Simulation summary

* MgSc4C2S in P-6m2, (11-20) surface, 8.4 Å film: r2SCAN+D3(BJ) density of states within about 0.2 eV of the Fermi level 0.460 states/eV per atom
* Nb₅VW₄(101) in #123, 9.4 Å thick: r2SCAN density of states within about 0.2 eV of the Fermi level 0.898 states/eV per atom
* GeIr₃ in #140: optB86b-vdW density of states within about 0.2 eV of the Fermi level 0.597 states/eV per atom
* Co₃Nb, (0001)-cut slab, ~14 Å thick, outermost Co replaced by Ir: LDA density of states within about 0.2 eV of the Fermi level 1.036 states/eV per atom
* Np in #129: WC density of states within about 0.2 eV of the Fermi level 2.124 states/eV per atom
* RhSrZn, (100)-cut slab, roughly 9 angstroms thick, using the ordered phase's crystallographic axes: PBEsol (remark: doubtful) density of states within about 0.2 eV of the Fermi level 0.350 states/eV per atom
* Ag₂AlSe₄Sr(001) in #23, 7.8 Å thick: PBEsol density of states within about 0.2 eV of the Fermi level 0.485 states/eV per atom
* GeRu₂Sn(110) in #123, 4.4 Å thick: PBEsol density of states within about 0.2 eV of the Fermi level 1.294 states/eV per atom